Calculated properties

formula  system  functional  remark  IR band intensity per simulation cell (electric field along the surface normal) [km/mol]
α-quartz SiO2(10-10) with a vicinal silanol density of 7.6 nm⁻²  band of the bend of OH bonded to Si (one mode per cell) at the reacting site before the step O-H* + SiMe3(NMe2) → O-SiMe3* + HNMe2, supercell cross-section 1.3 nm²  HSE06-D3(BJ)  not checked against measurements  18